Computed values

Formula & Symmetry & Functional & Result \\
\hline
La2FeIr4Sn3 & P-4m2, tetragonal & PBEsol & elastic constant C13 125.0 GPa; elastic constant C33 203.9 GPa; elastic constant C44 37.53 GPa; highest spin moment of any atom 2.796 Bohr magnetons; Poisson's ratio (Hill) 0.379; longitudinal wave velocity of the polycrystalline aggregate 4.031 km/s \\
Sc6UO12 & R-3, rhombohedral & PBEsol & elastic constant C13 107.8 GPa; elastic constant C33 278.5 GPa; elastic constant C44 80.89 GPa; Poisson's ratio (Hill) 0.318; longitudinal wave velocity of the polycrystalline aggregate 7.027 km/s; isotropic aggregate VS 3.628 km/s \\
Sc2PdCu & P4/mmm, tetragonal & r²SCAN & elastic constant C13 84.06 GPa; elastic constant C33 149.7 GPa; elastic constant C44 46.96 GPa; Poisson's ratio (Hill) 0.328; longitudinal wave velocity of the polycrystalline aggregate 5.112 km/s; isotropic aggregate VS 2.587 km/s \\
Rh2AgCu3 & P4/mmm, tetragonal & PBEsol & elastic constant C13 174.2 GPa; elastic constant C33 196.3 GPa; elastic constant C44 100.8 GPa; highest spin moment of any atom 0.361 Bohr magnetons; Poisson's ratio (Hill) 0.368; longitudinal wave velocity of the polycrystalline aggregate 4.903 km/s \\
α-Ta2C & P-3m1 & HSE06 & elastic constant C13 146.1 GPa; elastic constant C33 546.0 GPa; elastic constant C44 136.1 GPa; Poisson's ratio (Hill) 0.272; longitudinal wave velocity of the polycrystalline aggregate 5.637 km/s; isotropic aggregate VS 3.156 km/s \\
Au3VSSe3 & R3m, rhombohedral & HSE12s & elastic constant C13 24.13 GPa; elastic constant C33 53.33 GPa; elastic constant C44 17.73 GPa; Poisson's ratio (Hill) 0.295; longitudinal wave velocity of the polycrystalline aggregate 2.771 km/s; isotropic aggregate VS 1.494 km/s \\
WSi & P4/nmm, tetragonal & r²SCAN & elastic constant C13 176.6 GPa; elastic constant C33 458.0 GPa; elastic constant C44 221.1 GPa; Poisson's ratio (Hill) 0.221; longitudinal wave velocity of the polycrystalline aggregate 6.247 km/s; isotropic aggregate VS 3.741 km/s \\
Mg2Sc2O5 & P63/mmc, hexagonal & PBEsol & elastic constant C13 76.33 GPa; elastic constant C33 236.6 GPa; elastic constant C44 50.90 GPa; Poisson's ratio (Hill) 0.332; longitudinal wave velocity of the polycrystalline aggregate 8.157 km/s; isotropic aggregate VS 4.091 km/s \\